TaSe2 [P-6m2] | r2SCAN+rVV10 | barrier height for layer gliding 1.55 meV Å⁻² | barrier height for layer gliding (at the higher-barrier gap where there are two) 1.61 meV Å⁻²